Formula  Case  Theory  Cr-Cl distance (bond that the reaction breaks) [Å]  Cr-Cl Mayer bond order (bond that the reaction breaks)  Al-C distance (bond that the reaction breaks) [Å]  Al-C Mayer bond order (bond that the reaction breaks)  Cr-C distance (bond that the reaction forms) [Å]  Cr-C Mayer bond order (bond that the reaction forms)
product complex (PC) for the ligand exchange CrO₂Cl₂(g) + Al(CH₃)₃(g) → CrO₂(CH₃)Cl(g) + Al(CH₃)₂Cl(g)  singlet  ωB97X-D3(BJ)  3.46  0.07  4.06  0.00  1.96  1.07